Crystal & Space group & Method & Result \\
\hline
AuSi & P63/mmc & r2SCAN & shear modulus 21 GPa; Young's modulus 60 GPa \\
monoclinic BaPbGeO$_{5}$ & C2/c & r2SCAN & net magnetic moment 0.00 μB per atom \\
tetragonal NbW$_{4}$Si$_{10}$ & I4/mmm & r2SCAN & shear modulus 191 GPa; Young's modulus 446 GPa \\
LaPtSn & P-62m & r2SCAN & shear modulus 47 GPa; Young's modulus 122 GPa \\